Calculated properties

Measurements on La (α, hexagonal, P63/mmc) find a work function of 3.5 eV. With r2SCAN meta-GGA, we obtain for the (10-12) facet of dhcp La in No. 194 a work function of 2.89 eV.

With r2SCAN meta-GGA, we obtain for ordered SrSn0.5Ge0.5O3 in No. 87 a ρ of 6.35 g/cm³, an energy above the convex hull of competing phases of 45 meV per atom and a crystal binding energy relative to isolated atoms of 5.23 eV per atom.

Calculations on Bi3Ba8AsSe2 in No. 5 with HSEsol yield a volume of 38.1 Å³/atom.

With HSE06+D3, we obtain for B3AsP2 in No. 36 a volume of 11.9 Å³/atom.